- rhombohedral nickel(III) oxide (R-3): HSE ΔEf -1.03 eV/atom [lab value: Ni2O3 (phase not stated): formation enthalpy = -489.5 kJ/mol, or -1.015 eV/atom]
- tetragonal thallium indium ditelluride (I4/mcm): HSE ΔEf -0.47 eV/atom
- TlCu2IBr2 (Cmcm): r²SCAN ΔEf -0.50 eV/atom
- tetragonal Na2PbCdS4 (I-4): r²SCAN ΔEf -0.80 eV/atom
- monoclinic Fe5Co3P4 (Pm): r²SCAN ΔEf -0.40 eV/atom
- TcP2O7 (P21): r²SCAN ΔEf -2.14 eV/atom
- cubic LuPd3S4 (Pm-3n): GGA-PBE ΔEf -0.84 eV/atom
- orthorhombic TiRhBe4 (Cmmm): r²SCAN ΔEf -0.36 eV/atom
- KLaO2 (P63/mmc): r²SCAN ΔEf -2.74 eV/atom
- trigonal LuHfNbO6 (P312): r²SCAN ΔEf -3.45 eV/atom
- monoclinic Sr3Al2P4 (C2/c): GGA-PBE ΔEf -1.02 eV/atom
- tetragonal La2YAuO4 (P4/mmm): GGA-PBE ΔEf -2.88 eV/atom
- LiMnGe (F-43m): GGA-PBE ΔEf 0.04 eV/atom
- KCo2Se2 (I4/mmm): r²SCAN ΔEf -0.46 eV/atom
- orthorhombic CoPt2 (Immm): r²SCAN ΔEf -0.10 eV/atom
- tetragonal ZnMnO2 (I-42d): LDA ΔEf -1.47 eV/atom
- zirconium tin carbide MAX phase: r²SCAN ΔEf -0.88 eV/atom
- tetragonal Li2Mo5Ga (I4/mmm): GGA-PBE ΔEf 0.39 eV/atom
- orthorhombic BaMn2O4 (Pbcm): r²SCAN+U+rVV10 ΔEf -2.33 eV/atom
- orthorhombic AgNbI6 (C222_1): r²SCAN+rVV10 ΔEf -0.42 eV/atom
- monoclinic Li2Sr2MnN4 (Cc): r²SCAN ΔEf -0.77 eV/atom
- hexagonal LaCo2 (P6/mmm): r²SCAN ΔEf 0.01 eV/atom
- orthorhombic Na2AgSb (Cmcm): r²SCAN+rVV10 ΔEf -0.43 eV/atom
- tetragonal LaTcAsO (P4/nmm): r²SCAN ΔEf -1.99 eV/atom